formula & space group & system & functional & result \\
\hline
Li3Ag3Sn2 & R3m & -0.5% uniaxial strain along [1-100] & PBE+D3 & density of states within about 0.2 eV of the Fermi level 0.250 states/eV per atom \\
TaRuCoAl & P4mm & P = 6 GPa & DFT (PBE) & density of states within about 0.2 eV of the Fermi level 0.567 states/eV per atom; mean Fermi velocity 3.377 10⁵ m/s \\